Computed values

At the PBEsol ΔSCF on r2SCAN+rVV10 geometries level, an O atom (bonded to H and C, and to Hf of the surface; donating an H bond to O) of intact adsorbed iPrOH on hydroxylated monoclinic HfO2(001), with 7.6 bridging OH per nm² (coverage 0.95 per nm²) (remark: not checked against measurements) shows an O 1s CLS relative to the O bonded to H and C in gas-phase isopropanol (iPrOH) of -0.23 eV.

According to r2SCAN molecular dynamics, one impact of a neutral 50 eV Ar atom on H-passivated 2×1 Si(100) surface with each dimer atom capped by a single H (incident at 55° from the normal, on a line that passes 1.07 Å from H 1.4 Å above the top and 1.85 Å from Si at the top, slab at 0 K, depths below the host's highest atom, negative above it) (remark: one trajectory, not a mean) has a projectile depth d(t = 184.9 fs) of -3.31 Å.

According to CCSD(T)//ωB97X-D3(BJ), the reaction of InCl2I with HI to form InClI2 and HCl in the gas phase (remark: the same calculation in ωB97M-V missed its lab check on activation energies; its basis overbinds saddles with such heavy atoms, so the barrier is probably too low) has an enthalpic barrier at 298 K from infinitely separated reactants along the singlet reaction path of -18.4 kJ/mol.

According to rev-vdW-DF2, the decomposition of AlCl* to Al* and Cl* on the (110) surface of RhAl, Al/Rh-terminated and precovered with 8.9 O per nm² (1.01 nm² cell) (remark: the saddle has no imaginary mode on a rigid slab; the surface itself rearranges; the layer rearranges into a higher form than its reference, and a lower one may exist; may include a further rebuilding of the surface) has a stretched Al-Cl bond length in the TS geometry (bond breaking) of 3.06 Å, a transition-state net Bader charge of the adsorbate of 1.87 e and a ZPE(TS) − ZPE(reactant state) of -0.01 eV.

According to HSE06 ΔSCF on r2SCAN+rVV10 geometries, a C atom (bonded to 2 H, N and C; one of 4 alike) of intact adsorbed SiH2(NEt2)2 on dried amorphous SiO2 substrate with exposed, strained silicon sites and 1.4 × 10¹⁴ free OH groups per cm² (coverage 0.69 per nm²) (remark: its lab check passed, but had no case like this; one small patch, and a learned potential made the glass; the surface is metastable, as it has a lower form; at best metastable, as a reacted form is lower) has a C 1s core-level binding energy (CLBE, from the surface's pre-adsorption vacuum level, aligned to one measured peak) of 292.13 eV.

At the PBEsol on HSE06 geometries level, N replacing O complexed with Ti replacing Zr in monoclinic ZrO2 (charge 0, spin 1/2, on the O site with 3 Zr at a mean 2.09 Å, about C1 symmetry, nucleus: O with 3 Zr at 2.05 to 2.16 Å, 2.83 Å from the atom with the most spin) (remark: this charge is never the stable one) shows a ¹⁷O Fermi contact term of -3.93 MHz, a ¹⁷O anisotropic HFCC A_aniso (A∥ = A_iso + 2A_aniso) of -5.13 MHz, a ¹⁷O quadrupole coupling constant of -0.49 MHz and a N↑ − N↓ in the atom's Voronoi cell of 0.033 electrons.

According to r2SCAN meta-GGA, Co replacing Ti in tetragonal SrTiO3 (net spin 2 μB at charge +1 and 1 μB at charge 0) (remark: the same atoms are lower as another defect; the spin is unsure; depends on the cell's size; may include a distortion of the host itself; from an extrapolated curve; such values missed their lab check) has a Franck–Condon energy E_FC in final charge state +1, from the ground-state geometry of initial charge state 0 of 0.70 eV and a Huang–Rhys S of the final charge state +1 after a vertical transition at the geometry of charge state 0 of 16.

At the harmonic transition-state theory on r2SCAN+rVV10//rev-vdW-DF2 level, the reaction AlH2(N(CH3)3)* → AlH2* + N(CH3)3* on Al/Cu-terminated η2-CuAl(001) (axes b < c < a) (remark: the same calculation in rev-vdW-DF2 missed its lab check on barriers) shows a log10 k_fwd (s⁻¹) at 200 °C of 4.2, a log10 k_fwd (s⁻¹) at 300 °C of 5.9, a log10 k_fwd (s⁻¹) at 400 °C of 7.1 and a log10 of the reverse rate coefficient in s⁻¹ per surface site at 300 °C, for unit coverages of the reacting species of 5.5.

At the r2SCAN meta-GGA level, an O atom (bonded to 1 In and 2 Ga; 3.49 Å from the defect) at an O vacancy (charge 0; the missing O was bonded to 3 Ga; nearest metals Ga at 1.4 Å, Ga at 1.7 Å, Ga at 2.4 Å, Ga at 3.5 Å and In at 3.6 Å) in amorphous InGaZnO_x (In/Ga/Zn molar ratio 1/4/1) (remark: such values missed their lab check; a learned potential made the glass) shows a C_Q(¹⁷O) of 3.98 MHz and a η (EFG) of 0.73.

According to HSE06 hybrid DFT, Ga on Al's site near the interface of amorphous Al2O3 on amorphous InGa3Zn2O8 (0.8 Å into the amorphous Al2O3 from interface 1, at a site bonded to 6 O) (remark: one site in one model; shallow levels aren't counted) has a stable charge state across the a-InGa3Zn2O8 band gap of 0.00 e.

According to r2SCAN meta-GGA, an O atom (bonded to 1 Ga and 2 Zn; 3.94 Å from the defect) at interstitial H (charge -1; as a hydroxyl; nearest metals Ga at 2.3 Å, Zn at 2.6 Å, Zn at 2.7 Å, Ga at 2.7 Å and Ga at 3.4 Å) in a-Ga-Zn-O (cation ratio Ga:Zn = 1:5) (remark: such values missed their lab check; a learned potential made the glass; metals trap two of the electrons, and in HSE06 such forms are almost never as stable as charge +1) has a C_Q(¹⁷O) of 4.64 MHz and a η (EFG) of 0.31.

According to r2SCAN meta-GGA, interstitial O near the interface of ZrO2/SiO2 on Si(001) (4.7 Å into the amorphous ZrO2 from interface 3, the second interface of SiO2 with ZrO2, bonded to 1 Si + 2 Zr at charge -2, Fermi level at the VBM of Si, against O2 molecules) (remark: one site in one model; includes a wider rearrangement of the stack; the defect moves or rebonds away from this site; not converged with the cell's size; not checked against measurements) has an E^f (q = -2) of -3.23 eV.